Calculated properties

added In atom in a-Ni₅₀Zr₅₀, starting positions at the largest voids, after relaxation, mean over sites | PBEsol on r²SCAN geometries (remark: the same calculation in r2SCAN missed its lab check; a learned potential made the glass; single hops understate the barrier to diffusion) | minimum single-hop barrier: 1.22 eV
an extra P atom in amorphous W50Si20N30, relaxed from the largest voids, mean over sites | PBEsol on r²SCAN geometries (remark: the same calculation in r2SCAN missed its lab check; a learned potential made the glass; single hops understate the barrier to diffusion) | minimum single-hop barrier: 1.33 eV | saddle-point solution energy of the lowest-barrier hop vs. bulk P: 1.16 eV
added Si atom in a-Ni₅₀Ta₅₀, starting positions at the largest voids, after relaxation, mean over sites | RPBE on r²SCAN geometries (remark: the same calculation in r2SCAN missed its lab check; a learned potential made the glass; other atoms move most in some hops; single hops understate the barrier to diffusion) | minimum single-hop barrier: 1.03 eV
added Y atom in a-MoN, starting positions at the largest voids, after relaxation, mean over sites | DFT-r2SCAN (remark: this method missed its lab check; a learned potential made the glass; other atoms move most in some hops; the glass settled further at some sites; single hops understate the barrier to diffusion) | minimum single-hop barrier: 1.90 eV | saddle-point solution energy of the lowest-barrier hop vs. bulk Y: -0.70 eV
an extra Bi atom in amorphous W64B20N16, relaxed from the largest voids, mean over sites | DFT-r2SCAN (remark: this method missed its lab check; a learned potential made the glass; single hops understate the barrier to diffusion) | minimum single-hop barrier: 3.95 eV | saddle-point solution energy of the lowest-barrier hop vs. bulk Bi: 6.98 eV
added Be atom in a-Ti₄₇N₃₃O₂₀, starting positions at the largest voids, after relaxation, mean over sites | RPBE on r²SCAN geometries (remark: the same calculation in r2SCAN missed its lab check; a learned potential made the glass; the glass settled further at some sites; single hops understate the barrier to diffusion) | minimum single-hop barrier: 0.84 eV | saddle-point solution energy of the lowest-barrier hop vs. bulk Be: 0.84 eV
an extra Pd atom in amorphous Ta39Al14N47, relaxed from the largest voids, mean over sites | DFT-r2SCAN (remark: this method missed its lab check; a learned potential made the glass; other atoms move most in some hops; single hops understate the barrier to diffusion) | minimum single-hop barrier: 1.22 eV | saddle-point solution energy of the lowest-barrier hop vs. bulk Pd: 2.15 eV
added Bi atom in a-MoN, starting positions at the largest voids, after relaxation, mean over sites | DFT-r2SCAN (remark: this method missed its lab check; a learned potential made the glass; the glass settled further at some sites; single hops understate the barrier to diffusion) | minimum single-hop barrier: 2.18 eV | saddle-point solution energy of the lowest-barrier hop vs. bulk Bi: 4.37 eV
added La atom in a-Ru₄₆W₂₈N₂₆, starting positions at the largest voids, after relaxation, mean over sites | DFT-r2SCAN (remark: this method missed its lab check; a learned potential made the glass; a lower path may be missing; single hops understate the barrier to diffusion) | minimum single-hop barrier: 3.29 eV
an extra Ge atom in amorphous Ru50Ti50, relaxed from the largest voids, mean over sites | DFT-r2SCAN (remark: this method missed its lab check; a learned potential made the glass; single hops understate the barrier to diffusion) | minimum single-hop barrier: 1.02 eV
added K atom in a-W₅₀Si₂₀N₃₀, starting positions at the largest voids, after relaxation, mean over sites | RPBE on r²SCAN geometries (remark: the same calculation in r2SCAN missed its lab check; a learned potential made the glass; other atoms move most in some hops; single hops understate the barrier to diffusion) | minimum single-hop barrier: 2.33 eV | saddle-point solution energy of the lowest-barrier hop vs. bulk K: 5.48 eV
added Nb atom in a-Mo₂C, starting positions at the largest voids, after relaxation, mean over sites | RPBE on r²SCAN geometries (remark: the same calculation in r2SCAN missed its lab check; a learned potential made the glass; single hops understate the barrier to diffusion) | minimum single-hop barrier: 2.49 eV | saddle-point solution energy of the lowest-barrier hop vs. bulk Nb: 3.02 eV